Computed values

| Formula | System | Theory | Remark | Formation energy relative to the unstrained crystal at -1.5% hydrostatic volume strain [meV] | Formation energy relative to the unstrained crystal at +1.5% hydrostatic volume strain [meV] | Change in defect formation energy at -2% biaxial strain in the (110) plane [meV] | Change in defect formation energy at +2% biaxial strain in the (110) plane [meV] | Change in defect formation energy at -1% strain under uniaxial stress along [100] [meV] | Change in defect formation energy at +1% strain under uniaxial stress along [100] [meV] |
|---|---|---|---|---|---|---|---|---|---|
| α-iron | substitutional Co (Co_Fe) | RPBE | this method missed its lab check | 23 | -23 | 36 | -33 | 4 | -5 |